Task: estimate the r2SCAN meta-GGA result for Hf solute atom at the Σ9 (221) symmetric tilt grain boundary about the [1-10] axis in body-centred cubic Mo (solute at the most compressed Mo site of the GB, 1 atom per 0.89 nm²) (remark: this method missed its lab check).
Answer: E_seg vs. substitutional solute in bulk Mo (E_seg < 0: segregation favored) 0.91 eV